PBE0-D3(BJ) run on the gas-phase reaction BH2(NHMe) → BH2 + NHMe (remark: not checked against measurements) finished: BDE at 298 K = 563.1 kJ/mol, entropy change of the reaction at 298 K and 1 bar = 171 J/(mol K)
PBE0-D3(BJ) run on gas-phase reaction As(SH)3 → As(SH)2 + SH (remark: not checked against measurements) finished: BDE at 298 K = 241.0 kJ/mol, entropy change of the reaction at 298 K and 1 bar = 158 J/(mol K)